Simulation summary

r2SCAN+rVV10 gives Rb2SnTe4 (P2_1/m) a lattice thermal conductivity along the a axis at room temperature from the Boltzmann transport equation with r2SCAN of 0.23 W m-1 K-1, a component of the lattice thermal conductivity tensor along b at room temperature (DFT-r2SCAN, BTE) of 0.43 W m-1 K-1, a κL along c at room temperature (r2SCAN-BTE) of 0.33 W m-1 K-1, a MFP below which phonons contribute 50% of κ_lat at room temperature (r²SCAN, BTE) of 8.9 nm, a mean κ_lat at room temperature with no phonon–isotope scattering (r2SCAN phonon BTE) of 0.33 W m-1 K-1 and a fractional four-phonon contribution to the inverse lifetime of heat-carrying phonons at room temperature from Boltzmann transport theory at the r2SCAN level of 13.0 %.